Task: estimate the rev-vdW-DF2 result for SrPd5 (P6/mmm).
Answer: density of states within about 0.2 eV of the Fermi energy 0.971 states/eV per atom

Q: What does LDA give for hcp Mg (P63/mmc)?
A: The density of states within about 0.2 eV of the Fermi energy is 0.357 states/eV per atom and the avg. Fermi velocity vF is 10.76 10⁵ m/s.